First-principles data

PBEsol predicts that MnFeNi4Cu2N2 in I4/mmm (remark: not the ground state) has a mixing energy relative to MnNi₂CuN and FeNi₂CuN in the P4/mmm structure of 2.326 meV/atom, an isotropic Poisson ratio (VRH) of 0.346, an aggregate compressional wave velocity VP of 5.921 km s⁻¹, a speed of sound (shear waves, polycrystal) of 2.872 km s⁻¹ and a θD from the mean sound velocity of 442.6 K.